compound  symmetry  case  functional  remark  result
Mg2PbS3  P-3m1  -  r2SCAN meta-GGA  -  lattice constant a 3.827 Å; lattice constant c 9.661 Å; density 4.769 g/cm³; mean distance to the nearest neighbour 2.682 Å
Ag4CdHgS4Se4Sn2  P1  under 1 GPa pressure  HSE06 hybrid DFT  -  volume 26.0 Å³/atom
KYIn2Cl6  R3  R3 order with 40% unlike pairs  GGA-PBEsol  -  volume 31.5 Å³/atom
strontium nickelate (SrNiO3)  P63mc  -  PET-OMat-S (machine-learned potential)  without LO-TO splitting  highest zone-center phonon frequency 638 cm-1
C4H7N3S2  P21/c  -  rMS-RPBEl  doubtful: it includes the strain energy of another functional's geometry  formation energy 0.08 eV/atom
Ba6CuNi  P-31c  -  PET-OMat-S (machine-learned potential)  -  shear modulus (Hill average) 6.67 GPa; Young's modulus (Hill average) 16.87 GPa; elastic constant C11 21.04 GPa; elastic constant C12 8.31 GPa; elastic constant C13 6.41 GPa; elastic constant C33 23.21 GPa
CuN4Sr8  R-3m  -  PET-OMAD-S (machine-learned potential)  -  formation energy -0.52 eV/atom
AgIn2MnTe4  I-42m  -3% (001) biaxial strain  r2SCAN meta-GGA  -  net magnetic moment 0.52 μB/atom